Calculated properties

Ti15Te10Br2 [Cm, monoclinic], small pair separation
functional: optPBE-vdW
mean density of states in a window of roughly ±0.4 eV centred on E_F: 0.836 states/eV per atom

Si5C [Cmc2_1, orthorhombic], O_C center, 1 in every 6 substituted
functional: OFR2
mean density of states in a window of roughly ±0.4 eV centred on E_F: 0.097 states/eV per atom

AuMnSe4 [P2/m, monoclinic], Br_Se center (next to 2 Au and 1 Mn), dopant: Br, 25%
functional: optB88-vdW
mean density of states in a window of roughly ±0.4 eV centred on E_F: 0.486 states/eV per atom
spin polarization ratio near the Fermi energy: -21.11 %
M_tot per cell: 1.828 Bohr magnetons
maximum atom-resolved spin moment: 2.060 Bohr magnetons

Ni6LaGe4 [P-6m2, hexagonal]
functional: SOGGA
mean density of states in a window of roughly ±0.4 eV centred on E_F: 0.589 states/eV per atom

CuIrHfSc [F-43m, cubic]
functional: HSEsol
mean density of states in a window of roughly ±0.4 eV centred on E_F: 0.495 states/eV per atom

Pt2TiZrSe6Te2 [Cm, monoclinic]
functional: rev-vdW-DF2
mean density of states in a window of roughly ±0.4 eV centred on E_F: 0.406 states/eV per atom
ΔE_mix vs. P3m1 ZrPtSe3Te and P3m1 TiPtSe3Te: 2.211 meV atom⁻¹

HfSi2 [C2/c], Pd substituting for Si (next to 4 Hf and 4 Si), 1 in 20
functional: SG4
mean density of states in a window of roughly ±0.4 eV centred on E_F: 0.249 states/eV per atom

Pd6SiSb2 [P31m, trigonal]
functional: DFT-LDA
mean density of states in a window of roughly ±0.4 eV centred on E_F: 0.351 states/eV per atom

La6SbBi5 [C2/m, monoclinic], Sn_Bi center (site 1 of 3), 1 in every 15 substituted
functional: GGA-PBEsol
mean density of states in a window of roughly ±0.4 eV centred on E_F: 0.331 states/eV per atom

InTi2S [R-3m, rhombohedral], Zr_Ti center, 1 in every 14 substituted
functional: vdW-DF3-opt2
mean density of states in a window of roughly ±0.4 eV centred on E_F: 0.826 states/eV per atom

Fe7Rh [Im-3m], neutral Rh vacancy, 32-atom cell
functional: OFR2
mean density of states in a window of roughly ±0.4 eV centred on E_F: 0.903 states/eV per atom
spin polarization ratio near the Fermi energy: -20.45 %
M_tot per cell: 75.93 Bohr magnetons
maximum atom-resolved spin moment: 2.781 Bohr magnetons

Zn3Ti3N [Fd-3m, cubic], P_N center, 1 in every 4 substituted
functional: GGA-PBEsol
mean density of states in a window of roughly ±0.4 eV centred on E_F: 0.708 states/eV per atom

Ni4Y2GeSb3 [P-4m2, tetragonal]
functional: HSE
mean density of states in a window of roughly ±0.4 eV centred on E_F: 0.355 states/eV per atom

AgPd8 [C2/m, monoclinic]
functional: r²SCAN
mean density of states in a window of roughly ±0.4 eV centred on E_F: 1.566 states/eV per atom

SnNbZr [I4/mmm, tetragonal], Sb_Sn center, 1 in every 10 substituted
functional: OFR2
mean density of states in a window of roughly ±0.4 eV centred on E_F: 0.561 states/eV per atom

Fe2CoPt [I-4m2]
functional: r2SCAN+rVV10
mean density of states in a window of roughly ±0.4 eV centred on E_F: 0.741 states/eV per atom
spin polarization ratio near the Fermi energy: -64.73 %
maximum atom-resolved spin moment: 3.120 Bohr magnetons

GaCu2LaGe [I4mm, tetragonal], Ga_La^{0} center, calculated in a cell of 25 atoms
functional: r2SCAN+SOC
mean density of states in a window of roughly ±0.4 eV centred on E_F: 0.365 states/eV per atom

FeV3Nb2 [R-3m, rhombohedral]
functional: LDA (VWN)
mean density of states in a window of roughly ±0.4 eV centred on E_F: 1.095 states/eV per atom

Sn2Zn13Pt20Mg5 [I4, tetragonal], small pair separation
functional: r²SCAN
mean density of states in a window of roughly ±0.4 eV centred on E_F: 0.216 states/eV per atom

HfNb4MoN6 [R3]
functional: HSE
mean density of states in a window of roughly ±0.4 eV centred on E_F: 0.131 states/eV per atom

Mo2W3Ta3 [Amm2, orthorhombic], Sc_Ta center (next to 2 Mo, 2 Ta and 4 W), 1 in every 12 substituted
functional: GGA-PBEsol
mean density of states in a window of roughly ±0.4 eV centred on E_F: 0.652 states/eV per atom

AgNiMg2 [P4/mmm, tetragonal]
functional: r2SCAN+SOC
mean density of states in a window of roughly ±0.4 eV centred on E_F: 0.402 states/eV per atom

Ag2GeSbS4 [Pmn2_1, orthorhombic]
functional: DFT-LDA
mean density of states in a window of roughly ±0.4 eV centred on E_F: 0.142 states/eV per atom

W2HfC2 [R-3m, rhombohedral], W_i^{0} center, calculated in a cell of 35 atoms
functional: MS2
mean density of states in a window of roughly ±0.4 eV centred on E_F: 0.425 states/eV per atom

Ti2RuPt5 [Pbam], neutral Ti-on-Ru antisite, 32-atom cell
functional: r²SCAN
mean density of states in a window of roughly ±0.4 eV centred on E_F: 0.541 states/eV per atom

Ti2AgAl3 [R-3m]
functional: HSE
mean density of states in a window of roughly ±0.4 eV centred on E_F: 0.363 states/eV per atom
spin polarization ratio near the Fermi energy: -39.20 %
maximum atom-resolved spin moment: 0.934 Bohr magnetons

Al5Co2 [P6_3/mmc, hexagonal], Rh_Co center (6-fold site), 1 in every 8 substituted
functional: DFT-LDA
remark: doubtful: the average over energy may be far from the value at the Fermi level itself, and can even change the other way
mean density of states in a window of roughly ±0.4 eV centred on E_F: 0.271 states/eV per atom

Sn2CuAu [P1, triclinic], Cu_i^{0} center, calculated in a cell of 24 atoms
functional: HSE
mean density of states in a window of roughly ±0.4 eV centred on E_F: 0.317 states/eV per atom

Ni5FeB6 [Amm2, orthorhombic]
functional: GGA-PBEsol
mean density of states in a window of roughly ±0.4 eV centred on E_F: 0.368 states/eV per atom
spin polarization ratio near the Fermi energy: -7.58 %
maximum atom-resolved spin moment: 0.719 Bohr magnetons

PtCaSb [Pnma, orthorhombic], As_Sb center, dopant: As, 25%
functional: revTPSS
mean density of states in a window of roughly ±0.4 eV centred on E_F: 0.405 states/eV per atom

Ag3SiTe4 [I-42m], I substituting for Te, 1 in 16
functional: HSE
mean density of states in a window of roughly ±0.4 eV centred on E_F: 0.429 states/eV per atom

Ga3ZnLa [I4mm, tetragonal], Ga_Zn^{0} center, calculated in a cell of 25 atoms
functional: HSE
mean density of states in a window of roughly ±0.4 eV centred on E_F: 0.223 states/eV per atom